- CdZnSnO4 (Pmma), neutral O vacancy (3-fold site), 28-atom cell: PBE average outward breathing displacement of the defect's nearest neighbours -0.094 angstrom, largest host-atom relaxation distance 0.226 angstrom
- tetragonal LaPd2Sb2 (P4/nmm), (100) surface, 7.0 Å thick: PET-OMAD-S (machine-learned potential) γ_surf 0.8 J/m2
- Au3Cd2 (C2/m), (001) surface, 4.7 Å film: PBEsol γ_surf 0.9 J/m2
- tetragonal LaRuSi3 (I4mm), (100) surface, 8.5 Å thick: r²SCAN (remark: doubtful: it includes the strain energy of another functional's geometry) γ_surf 1.3 J/m2
- TaWS2Se2 (P3m1), P substituting for S (next to 3 W), 25% P: r²SCAN+D3(BJ) mean density of states in a window of roughly ±0.4 eV centred on EF 0.231 states/eV per atom
- tetragonal Ta3Mo (P4/mmm): EAM (force field) volume 17 Å3/atom
- monoclinic bismuth(III) selenide (C2/m): PBE0@PBE computed energy gap 1.1 eV [experimental value: Bi2Se3 (tetradymite, R-3m): band gap 0.27 eV (298 K)]
- FeB-type titanium monosilicide, (010) surface, 5.4 Å thick: RPBE work function 4.0 eV
- cubic perovskite cesium lead chloride: PBEsol unit-cell parameter a 5.615 angstrom, crystal density 4.187 g/cm3, average nearest-neighbor distance 3.040 angstrom, mean bond length at the Cl site for 2-fold coordination 2.808 angstrom [experimental value: a = 5.599 Å (cubic perovskite, above 47 C), density 4.168 g/cm³ (cubic perovskite, 323 K, X-ray)]
- tetragonal TaTiPN (I-4m2): LDA volume 13 Å3/atom
- TaTiRu2, (110) film, about 9 Å thick, with Ni for the outermost Ru: PBE average nearest-neighbor distance 2.552 angstrom, thickness between the outermost atoms 6.587 angstrom, nearest-neighbour distance from a substitution site to the rest of the slab 2.466 angstrom
- rhombohedral nickel monoaluminide (R-3m), (11-20) surface, 8.1 Å thick: PBE computed energy gap 0.0 eV [experimental value: bulk NiAl (CsCl structure, Pm-3m): band gap 0 eV (metallic, no gap)]
- orthorhombic BaPb (Cmcm), (100) surface, 10.6 Å thick: PBE work function 2.7 eV
- monoclinic HZO (C2/m), neutral zirconium vacancy defect (v_Zr), simulation box of 36 atoms: PBEsol cell spin magnetic moment 4 μB, largest local spin magnetic moment μ_spin 0.538 μB
- triclinic Ga2AlAs3 (P1), silicon incorporated on the aluminum sublattice (Si_Al) (site 1 of 2), 1 out of 4: PET-OMat-S (machine-learned potential) energy of substitution 1.3 eV
- Li2PdIn (F-43m), (110) surface, 8.9 Å film: PBEsol average nearest-neighbor distance 2.661 angstrom, geometric slab thickness excluding atomic radii 6.959 angstrom, closest atom–atom distance 2.551 angstrom